Q: What does hybrid DFT (HSE06) give for the carbon-gold pair (C_i–Au_Si) in diamond cubic Si (Fd-3m) (charge 0, spin 3/2, about Cs symmetry, nucleus: Si with 4 Si at 2.34 to 2.36 Å, 3.2 Å from the atom with the most spin, mean of 2 alike) (remark: a state with opposed spins is lower; the ground state is unsure; the isotropic part lacks core polarization)?
A: The ²⁹Si isotropic hf coupling (Axx + Ayy + Azz)/3 is -11.8 MHz and the anisotropic ²⁹Si hyperfine constant b (A∥ = a + 2b) is -1.45 MHz.